MgO (Fm-3m); r2SCAN+D4; theoretical largest gap near E_F 5.806 eV; theoretical energy gap between occupied and unoccupied states 5.806 eV [measured: band gap = 7.8 eV (magnesia)]
Nb2W2CN3 (Pm, monoclinic), neutral V_N (site 1 of 3), cell size N_atoms = 24; GGA-PBEsol; density of electronic states g(E) within roughly 0.4 eV on either side of the Fermi level 0.316 states/eV per atom
HfGeSi4N8 (I-4), neutral O interstitial, 28-atom cell, from the pure elements; r2SCAN meta-GGA (remark: doubtful: it includes the strain energy of another functional's geometry); ΔE_f -0.03 eV
tetragonal barium titanium oxide (P4mm, tetragonal), neutral V_Ba, 30-atom supercell, referenced to the pure elements; GGA-PBE; ΔE_f 8.37 eV
KRbCrF6 (F-43m); GGA-PBEsol (remark: doubtful); average bond length from Rb to its 12 closest atoms 2.955 Å; average bond length from K to its 12 closest atoms 2.955 Å
BiSbSe2 (P3m1, trigonal), neutral V_Se (site 4 of 6), 36-atom supercell, referenced to the pure elements; MACE-MPA-0 (machine-learned potential) (remark: doubtful: it includes the strain energy of another functional's geometry); ΔE_f 1.20 eV
CdZn2S2Se (Imm2), (100) surface, 7.9 Å film; GGA-PBEsol; γ_surf 0.41 J m-2
O1-nickel dioxide (P-3m1, trigonal), two-dimensional (2D) nanosheet, 4L; DFT-LDA; ionization potential (IP) 8.34 eV
beta-YDS(110) slab, 16.3 Å thin film; HSE06@PBE; ionization potential (IP) 7.64 eV
LaCuAl3 (I4mm), (100) surface, 4.3 Å film; r2SCAN meta-GGA (remark: doubtful: it includes the strain energy of another functional's geometry); γ_surf 1.37 J m-2
NbWSi4, thin film exposing the (010) face, ~12 Å thick ({001} of the parent tetragonal lattice); GGA-PBEsol; density of electronic states g(E) within roughly 0.2 eV on either side of the Fermi level 0.456 states/eV per atom
NbVN2(11-20) slab (P3m1, trigonal), 9.2 Å thin film; WC (remark: doubtful: it includes the strain energy of another functional's geometry); γ_surf 1.78 J m-2
LaLuCO (R3m, rhombohedral); GGA-PBEsol; cell parameter a 3.552 Å; c-axis lattice parameter 17.60 Å
SnSi2Ge3 (I-4m2, tetragonal), neutral Sn_Ge (next to 2 Si and 2 Sn), biaxial ε_∥ = +1% on (001), 54 atoms/cell; r2SCAN meta-GGA; theoretical largest gap near E_F 0.336 eV; theoretical energy gap between occupied and unoccupied states 0.336 eV
trirutile-type magnesium tantalate(001) slab, 18.4 Å thin film; HSE06@PBE; electron affinity 4.04 eV
alpha-Ga2O3 (R-3c), (0001) surface, 9.1 Å film; PBE+D3(BJ); ionization potential (IP) 7.08 eV
laurionite-type HPbOBr(100) slab, 7.3 Å thin film; GGA-PBEsol; theoretical minimum direct band gap 3.200 eV
GaAlP2(11-20) slab (P3m1, trigonal), 7.8 Å thin film; SevenNet-0 (machine-learned potential); γ_surf 0.71 J m-2
BAl3P2As2 (P3m1, trigonal); r2SCAN meta-GGA; cell parameter a 3.776 Å; c-axis lattice parameter 12.60 Å
antifluorite potassium chloroplatinate(110) slab (Fm-3m, cubic), 3.4 Å thin film; PBE0@PBE; electron affinity 3.85 eV
Al5PSbAs3 (Cm, monoclinic); PET-OMat-S (machine-learned potential); volume per atom 24.2 Å³ per atom
In3Al2P5 (Imm2, orthorhombic), neutral In_Al, 30-atom supercell, referenced to the pure elements; SevenNet-0+D3(BJ) (machine-learned potential); ΔE_f 0.89 eV
Hf2ZrTiO8 (Pm), neutral Hf interstitial, 24-atom cell, from the pure elements; GGA-PBEsol (remark: doubtful: it includes the strain energy of another functional's geometry); ΔE_f 1.57 eV
MnBi2Se2Te2 (R-3m, rhombohedral), two-dimensional (2D) nanosheet, 2L; PBE+D3(BJ); mean nearest-neighbor separation 2.856 Å; thickness between the outermost atoms 23.59 Å; mean interlayer spacing ⟨d⟩ 13.04 Å
galena (PbS) (Fm-3m), (001) surface, 9.0 Å film; r2SCAN meta-GGA; ionization potential (IP) 4.61 eV [measured: PbS (Fm-3m): ionisation energy = 5 eV (photoemission threshold)]
SnSi2CGe2 (P3m1, trigonal), neutral Sn_Ge (next to 4 Si), 24-atom supercell, referenced to the pure elements; optB86b-vdW (remark: doubtful: it includes the strain energy of another functional's geometry); ΔE_f 1.04 eV
Cd2HF3 (Pn-3m); PET-MAD-S 1.6 (machine-learned potential); volume per atom 12.7 Å³ per atom
β-HgS (F-43m), (110) surface, 16.7 Å film; r2SCAN meta-GGA; electron affinity 5.23 eV
TaCo2Al (P4/mmm); LAK (remark: doubtful: it includes the strain energy of another functional's geometry); enthalpy of formation -0.14 eV per atom
Y2CO(10-10) slab (R-3m, rhombohedral), 5.0 Å thin film; GGA-PBEsol; vacuum work function 3.38 eV
MgZnO2 (P4/mmm); PBE+D3 (remark: doubtful: it includes the strain energy of another functional's geometry); enthalpy of formation -2.08 eV per atom
RbTlO (P4/nmm), (100) surface, 12.7 Å film; LAK; electron affinity 2.91 eV